{"compound": "ordered HfPtSe₁.₅S₂.₅", "system": "two-dimensional crystal", "method": "HSE06@PBE", "theoretical band gap [eV]": 1.57}
{"compound": "NaZrS₂", "space_group": "R3m, #160", "method": "DFT-PBE", "formation energy [eV per atom]": -1.51}
{"compound": "DyMn₂P₂", "space_group": "C2/c, #15", "method": "DFT-PBE", "lattice constant a [Å]": 9.652, "lattice constant b [Å]": 5.490, "lattice constant c [Å]": 7.690, "β of the conventional cell [°]": 128.3}
{"compound": "CuPt-ordered InP₀.₅As₀.₅", "space_group": "R3m, #160", "system": "+2% equibiaxial strain in (0001)", "method": "HSE06@PBE", "remark": "doubtful: the gap is so narrow that the bands may be crossed or inverted", "theoretical smallest direct gap [eV]": 0.069}
{"compound": "SnSi₂CGe₂", "space_group": "P3m1, #156", "method": "DFT (LDA)", "volume [Å³ per atom]": 17.5}
{"compound": "Nb₂Si₃C₅", "space_group": "R3m, #160", "method": "DFT-r2SCAN", "density of states within about 0.2 eV of the Fermi level [states/eV per atom]": 0.198}
{"compound": "Au₅Ag₂", "space_group": "R3̄m, #166", "system": "-1.5% equibiaxial strain in (0001)", "method": "DFT-PBE", "strain normal to the (0001) plane [%]": 1.590}
{"compound": "Cr₂F₃Cl₃", "system": "two-dimensional crystal, uniaxially strained in-plane by +2.4%, normal to a shortest lattice vector", "method": "DFT-PBE", "theoretical band gap [eV]": 1.66}
{"compound": "Al₆N₅As", "space_group": "Pm, #6", "method": "DFT-PBEsol", "formation energy [eV per atom]": -1.08}
{"compound": "PbZrO₃", "space_group": "P4mm, #99", "method": "DFT-PBE", "energy relative to the Pm-3m structure [meV/atom]": -37.90}
{"compound": "MoWO₅", "space_group": "Pmc2₁, #26", "method": "DFT-PBEsol", "density of states within about 0.4 eV of the Fermi level [states/eV per atom]": 0.358}
{"compound": "NaBiZr₂O₆", "space_group": "Pmm2, #25", "method": "DFT-PBEsol", "density [g/cm³]": 6.001, "mean distance to the nearest neighbour [Å]": 2.108, "lattice constant a [Å]": 4.054, "lattice constant b [Å]": 8.291, "lattice constant c [Å]": 4.202, "mean distance from the Bi site to its 8 nearest neighbours [Å]": 2.619}